Computed values

| Formula | Case | Functional | Remark | G(reactant complex) − G(separated reactants) at 25 °C [kJ mol⁻¹] | Gibbs energy of the transition state relative to the separated reactants (Si-F forming, Si-Si breaking and H transfer, 25 °C) [kJ mol⁻¹] | Gibbs energy ΔG of the post-reactive complex relative to the reactants at infinite separation (25 °C) [kJ mol⁻¹] |
|---|---|---|---|---|---|---|
| the aqueous cleavage of the Si-Si bond of SiH(SiH3)2-SiH3 (a cluster model of silicon) by HF | 6 further explicit waters, etchant at 1 mol/L, direct path with no adduct | ωB97M-V/C-PCM//B3LYP-D4 | this method missed its lab check | 33.7 | 128.0 | -31.6 |